{"compound": "Zr2Tl2C", "space_group": "P-3m1, #164", "method": "r²SCAN", "net magnetization [μB per atom]": 0.00}